r2SCAN+rVV10 gives the reaction O-Sn(OMe)3* + H2O → O-Sn(OH)(OMe)2* + MeOH (co-reactant's ligand exchange; following O-H* + Sn(OMe)4 → O-Sn(OMe)3* + MeOH; the grafted Sn is bonded to two O and one OH of the surface) on hydroxylated (010) surface of β-Ga₂O₃ with terminal and bridging OH densities of 5.8 and 5.8 nm⁻², respectively (1.37 nm² supercell) a Bader charge of the reacting Sn atom at the transition state of 2.58 e and a Bader charge of the reacting H atom at the transition state of 0.63 e.

r2SCAN+rVV10 gives the reaction O-SnMe3* + H2O → O-SnMe2(OH)* + CH4 (co-reactant's ligand exchange; following O-H* + SnMe4 → O-SnMe3* + CH4; the grafted Sn is bonded to one O of the surface) on (101)-oriented alpha-cristobalite SiO₂ with a silanol number of 4.9 OH/nm2 (all single silanols) (cell area 1.63 nm²) (remark: charges from the smooth valence density) a Bader charge of the reacting Sn atom at the transition state of 1.92 e, a Bader charge of the reacting C atom at the transition state of -0.41 e, a Bader charge of the reacting O atom at the transition state of -1.33 e and a Bader charge of the reacting H atom at the transition state of 0.50 e.